DFT results

With RPBE, we obtain for Ni3Sn4 [C2/m] (remark: not checked against measurements) a ρxx λ along a in the constant-mean-free-path approximation of 19.8 ×10⁻¹⁶ Ω m², a product of resistivity and mean free path along the b axis, (ρλ)_yy, constant-λ model of 10.7 ×10⁻¹⁶ Ω m², a ρ·λ along zz, constant mean free path of 18.4 ×10⁻¹⁶ Ω m², a ρλ product (constant mean free path), xz of 5.38 ×10⁻¹⁶ Ω m² and a product of bulk resistivity and electron mean free path, averaged over current directions, with constant mean free path of 14.5 ×10⁻¹⁶ Ω m².